Within hybrid DFT (HSE06), AuNiHfTi (#99) (remark: doubtful: it includes the strain energy of another functional's geometry) is found to have a formation energy per atom of -0.37 eV atom⁻¹.
Within optB88-vdW, GaZn2Nb (#123) (remark: doubtful: it includes the strain energy of another functional's geometry) is found to have a formation energy per atom of -0.22 eV atom⁻¹.